DFT results

[HSE06-D3(BJ)//r²SCAN+rVV10] amorphous SiO₂ surface with an OH density of 4.1 nm⁻², reaction O-[C3H9Si]* + SiH2I2 → O-SiH2I* + [C3H9Si]I at a full inhibitor layer of (dimethylamino)trimethylsilane (bound by SiMe3(NMe2) + H* → SiC3H9* + C2H7N; 2.8 per nm²), A = 1.45 nm² per cell (remark: not checked against measurements; one patch of a glass that a learned potential made; the slab has a lower form): transition-state energy referenced to the reactants at infinite separation = 1.76 eV, activation barrier from the adsorbed state = 2.37 eV, ΔE_rxn (separated reactants → adsorbed products) = -0.20 eV, reaction energy including product desorption, relative to the separated reactants = 0.15 eV
[r²SCAN+rVV10] bare (100) face of TiN, reaction Ru(EtCp)(NC4H4) → C11H12NRu* + H* (by C-H scission, on the surface's metal atoms; Ru(EtCp)(NC4H4) = (ethylcyclopentadienyl)(pyrrolyl)ruthenium) at a full inhibitor layer of aniline (bound by aniline → C6H6N* + ½ H2; 4.5 per nm²), A = 1.78 nm² per cell (remark: not checked against measurements; from a constrained structure, not a true saddle; its electronic state is in doubt; the inhibitors move aside, over an unknown barrier): activation barrier from the adsorbed state = 4.77 eV
[transition-state theory on HSE06-D3(BJ)//r²SCAN+rVV10] amorphous HfO₂ surface with an OH density of 6.7 nm⁻², reaction CoCp2 → Co(C5H5)* + C5H5* (CoCp2 = bis(cyclopentadienyl)cobalt), in-plane cell area 1.19 nm², pressure of the gas 10 Pa (remark: r2SCAN+rVV10 missed its lab check on sticking probabilities; a lower path may exist; a spin crossing wasn't calculated; a structure isn't fully relaxed; its electronic state is in doubt; one patch of a glass that a learned potential made; the path was followed in a higher electronic state; the saddle covers only part of the step; with estimated vibrations): log10 of the forward rate constant from the adsorbed state (s⁻¹) at 250 °C = 0.1
[r²SCAN+rVV10] Si(110), with one H on each top Si atom, tricarbonyl(trimethylenemethane)ruthenium adsorbed, 1.25 nm² cell: Δμ per cell on adsorption (positive for positive end outward) = 0.08 e Å, zero-point correction to the adsorption energy, ΔE_ZPE = 0.01 eV, harmonic entropy change of adsorption, ΔS_ads(250 °C, 1 bar) = -168 J/(mol K)
[r²SCAN+rVV10] a-WO₃ surface (4.1 OH nm⁻²) representing the native oxide of tungsten, H2 adsorbed on a full inhibitor layer of trimethoxy(propyl)silane (bound by Si(nPr)(OMe)3 + H* → SiC5H13O2* + CH4O; 2.0 per nm²), A = 1.46 nm² per cell (remark: one patch of a glass that a learned potential made): minimum adsorbate–surface H–H distance = 2.52 Å, Q_Bader(adsorbate) = 0.00 e
[transition-state theory on optB88-vdW//r²SCAN+rVV10] amorphous Al₂O₃ surface with an OH density of 7.2 nm⁻², MoCl5 adsorbed on a full inhibitor layer of phenylphosphonic acid (bound by PhPO3H2 + OH* → PC6H6O3* + H2O; 3.6 per nm²), in-plane cell area 1.11 nm², pressure of the gas 10 Pa (remark: not checked against measurements; one patch of a glass that a learned potential made; the slab has a lower form; with estimated vibrations): log10 of the equilibrium site occupancy (fraction of sites) by the intact molecule at 400 °C, neglecting reactions = -5.8
[r²SCAN+rVV10] bare Cu(110) surface, reaction [C4H9S]* + MoCl5 → Cl* + [C4H9S]MoCl4 at a full inhibitor layer of butanethiol (bound by BuSH → C4H9S* + ½ H2; 5.6 per nm²), less one molecule per cell,, A = 1.08 nm² per cell (remark: not checked against measurements; from a constrained structure, not a true saddle; the top may be a constrained point on the way into the layer): transition-state energy referenced to the reactants at infinite separation = -1.32 eV
[transition-state theory on r²SCAN+rVV10] bare Mo(110) surface, reaction Ta(NtBu)(NMe2)3 → Ta(NtBu)(NMe2)2* + NMe2* (Ta(NtBu)(NMe2)3 = (tert-butylimido)tris(dimethylamido)tantalum) at a full inhibitor layer of aniline (bound by aniline → C6H6N* + ½ H2; 2.6 per nm²), less one molecule per cell,, in-plane cell area 1.54 nm², pressure of the gas 10 Pa (remark: not checked against measurements; from a constrained structure, not a true saddle; with estimated vibrations): log10 of the backward rate constant (s⁻¹) at 250 °C = 4.9